Calculated properties

KFeTc₂O₈ (C2/m) | r²SCAN+U | mean K Bader volume 19.3 Å3 | mean Fe Bader volume 8.8 Å3 | mean Tc Bader volume 11.8 Å3 | mean O Bader volume 17.5 Å3
Sc₁₂MgAl₃ (P4/mmm) | r2SCAN meta-GGA | mean Sc Bader volume 17.7 Å3 | mean Mg Bader volume 30.5 Å3 | mean Al Bader volume 37.2 Å3
Ba2Sn2As2P (C2/m) | r²SCAN+rVV10 | mean Ba Bader volume 27.7 Å3 | mean Sn Bader volume 25.3 Å3 | mean As Bader volume 34.6 Å3 | mean P Bader volume 30.8 Å3
Tb6RhBr10 (P-1) | r²SCAN+rVV10 | mean Tb Bader volume 18.0 Å3 | mean Rh Bader volume 33.7 Å3 | mean Br Bader volume 37.8 Å3
Hf₂TiPd₉ (P4/mmm) | r2SCAN meta-GGA | mean Hf Bader volume 12.3 Å3 | mean Ti Bader volume 9.8 Å3 | mean Pd Bader volume 16.8 Å3
LiAcPuTe₃ (P2₁/m) | r²SCAN+rVV10 | mean Li Bader volume 3.8 Å3 | mean Ac Bader volume 27.9 Å3 | mean Pu Bader volume 24.4 Å3 | mean Te Bader volume 46.8 Å3
Ni5Ge3 (Cmmm) | r2SCAN meta-GGA | mean Ni Bader volume 11.0 Å3 | mean Ge Bader volume 13.0 Å3
Co₃Ni₁₂Ga (P4/mmm) | r2SCAN meta-GGA | mean Co Bader volume 10.3 Å3 | mean Ni Bader volume 10.8 Å3 | mean Ga Bader volume 10.9 Å3
NbVSn (I4mm) | r2SCAN meta-GGA | mean Nb Bader volume 17.7 Å3 | mean V Bader volume 13.2 Å3 | mean Sn Bader volume 21.8 Å3
Ti₃CoRh₂ (P4/mmm) | r2SCAN meta-GGA | mean Ti Bader volume 9.7 Å3 | mean Co Bader volume 16.7 Å3 | mean Rh Bader volume 20.0 Å3
MgMo₆Te₆ (C2/m) | r²SCAN+rVV10 | mean Mg Bader volume 6.8 Å3 | mean Mo Bader volume 15.3 Å3 | mean Te Bader volume 38.3 Å3
HfTi₃C₂Sb₂ (P3m1) | r2SCAN meta-GGA | mean Hf Bader volume 13.2 Å3 | mean Ti Bader volume 9.8 Å3 | mean C Bader volume 14.4 Å3 | mean Sb Bader volume 26.5 Å3
Sc₄AuGeC (Cmcm) | r2SCAN meta-GGA | mean Sc Bader volume 11.6 Å3 | mean Au Bader volume 36.8 Å3 | mean Ge Bader volume 35.2 Å3 | mean C Bader volume 16.0 Å3
NaAgHfTe₃ (P2₁/m) | r²SCAN+rVV10 | mean Na Bader volume 10.4 Å3 | mean Ag Bader volume 20.6 Å3 | mean Hf Bader volume 15.0 Å3 | mean Te Bader volume 40.2 Å3
Pd3Ga (P4/mbm) | r2SCAN meta-GGA | mean Pd Bader volume 15.9 Å3 | mean Ga Bader volume 11.5 Å3
MgPdAu (Cm) | r2SCAN meta-GGA | mean Mg Bader volume 5.6 Å3 | mean Pd Bader volume 21.1 Å3 | mean Au Bader volume 22.1 Å3